Calculations on a free-standing 0.65 nm thick (111) film of HfN in Fm-3m (5 atomic planes, both outermost planes Hf, [1-21] transport at 300 K) with PBEsol on rescaled r²SCAN geometries (remark: not checked against measurements) yield a ballistic-limit G/W (chemical potential shift Δμ = -0.2 eV) of 9.48 G₀/nm, a ballistic-limit G/W (chemical potential shift Δμ = -0.1 eV) of 8.61 G₀/nm, a ballistic-limit G/W (chemical potential shift Δμ = +0.1 eV) of 7.87 G₀/nm and a ballistic-limit G/W (chemical potential shift Δμ = +0.2 eV) of 7.01 G₀/nm.
Calculations on a free-standing 1.24 nm thick (010) film of TiSi2 in Fddd (j ∥ [10-1], 300 K, a < b < c setting, 18 layers of atoms, top and bottom cleaved 0.72 Å beyond the next Ti layer to expose Si, top covered with an ordered array of 4.9 F adatoms per nm²) with RPBE on rescaled r²SCAN geometries (remark: not checked against measurements) yield a ballistic-limit G/W (chemical potential shift Δμ = -0.2 eV) of 6.19 G₀/nm, a ballistic-limit G/W (chemical potential shift Δμ = -0.1 eV) of 5.85 G₀/nm, a ballistic-limit G/W (chemical potential shift Δμ = +0.1 eV) of 5.03 G₀/nm and a ballistic-limit G/W (chemical potential shift Δμ = +0.2 eV) of 4.62 G₀/nm.
Calculations on a free-standing 1.75 nm thick (100) film of CoSi in P2_13 (32 atomic layers, Co/Si termination on both surfaces, each cut 0.87 Å above the next Co/Si layer, ordered O adlayer on the top surface at 5.2 atoms/nm², T = 300 K, transport along the higher-conductance in-plane <100> direction) with PBEsol on rescaled r²SCAN geometries (remark: not checked against measurements) yield a ballistic-limit G/W (chemical potential shift Δμ = -0.2 eV) of 4.68 G₀/nm, a ballistic-limit G/W (chemical potential shift Δμ = -0.1 eV) of 3.85 G₀/nm, a ballistic-limit G/W (chemical potential shift Δμ = +0.1 eV) of 4.29 G₀/nm and a ballistic-limit G/W (chemical potential shift Δμ = +0.2 eV) of 4.11 G₀/nm.